Calculated properties

Calculations on Zr substituting for La in La2InGe2 in P4/mbm (25% Zr) with r2SCAN+SOC yield a density of states within about 0.4 eV of the Fermi energy of 0.404 states/eV per atom.
Calculations on Cd incorporated on the Mg sublattice (Cd_Mg) (10-fold site) in Mg5YPt in Cmcm (1/30 substitution) with r²SCAN yield a density of states within about 0.4 eV of the Fermi energy of 0.448 states/eV per atom.
With r²SCAN, we obtain for Zr substituting for V (site 1 of 3) in NbVNi in Amm2 (1 in 12) an a-axis length of 8.091 Å, a unit-cell parameter b of 4.903 Å, a lattice constant c of 8.515 Å, a doped-site bond distance d_avg, averaged over the 6 nearest neighbours of 2.561 Å and a relative change in mean atomic volume of 1.724 %.
With GGA-PBEsol, we obtain for Zn incorporated on the Au sublattice (Zn_Au) (6-fold site) in LaAu5 in P6/mmm (6.67% Zn substitution) a density of states within about 0.4 eV of the Fermi energy of 0.574 states/eV per atom.
With GGA-PBEsol, we obtain for Ga incorporated on the Sb sublattice (Ga_Sb) in AmSb in R-3m (1/14 substitution) a ΔE_sub of 1.75 eV.
Calculations on In4Al2B2SbAs7 in Cm with MACE-MPA-0 (machine-learned potential) yield a VRH shear modulus G of 24.55 GPa, a polycrystalline Young's modulus (Hill) of 65.34 GPa, a maximum phonon frequency at Γ (simulation cell) of 423.9 cm⁻¹, an enthalpy of mixing ΔH_mix from the Amm2 end members In2AlBAs4 and In2AlBSb4 of 11.60 meV/atom, a ν (Hill average) of 0.331 and a calculated Vickers hardness (empirical relation) of 3.707 GPa.
Calculations on Mg2AgGaSe4 in I-42m with SOGGA yield a volume of 25.0 Å³/atom.
Calculations on AuSnBi in F-43m with GGA-PBEsol (remark: doubtful) yield a density of states within about 0.2 eV of the Fermi energy of 0.377 states/eV per atom.